- InGe2SbTe5 (P3m1): DFT-HSE06 calculated VBM–CBM gap 0.00 eV
- La2Mn6CrRh7O24 (R-3): DFT-HSE06 calculated VBM–CBM gap 2.50 eV
- ordered ZnTe0.8Se0.2 (#82): DFT-HSE06 calculated VBM–CBM gap 2.29 eV
- wolframite InTaO4 (#13): DFT-HSE06 calculated VBM–CBM gap 5.34 eV
- MnCd15Sn16As24P8 (#1): r2SCAN+rVV10 calculated VBM–CBM gap 0.23 eV
- CuHgInTe3 (I-42d): r2SCAN+rVV10 calculated VBM–CBM gap 0.13 eV
- double perovskite Cs2NaYCl6: DFT-HSE06 calculated VBM–CBM gap 6.51 eV
- BaGe2O5 (#64): DFT-HSE06 calculated VBM–CBM gap 3.97 eV
- wurtzite ZnS (P63mc): DFT-HSE06 calculated VBM–CBM gap 3.50 eV [experiment: band gap 3.91 eV (2H, 2 K, gap at Gamma)]
- NaCu(CO3)(SO4) (#4): DFT-HSE06 calculated VBM–CBM gap 2.38 eV
- ScSbO4 (#14): DFT-HSE06 calculated VBM–CBM gap 4.64 eV
- In3VO6 (indium vanadium oxide) (#148): DFT-HSE06 calculated VBM–CBM gap 1.73 eV
- CaLaCoNbO6 (Pc): DFT-HSE06 calculated VBM–CBM gap 3.78 eV
- Hf15ZrO32 (Im-3m): G0W0 with spin-orbit coupling calculated VBM–CBM gap 5.68 eV
- Zn3NiSn4P16O48 (P1): DFT-HSE06 calculated VBM–CBM gap 4.23 eV
- CaZn(CO3)2 (R-3): DFT-HSE06 calculated VBM–CBM gap 6.21 eV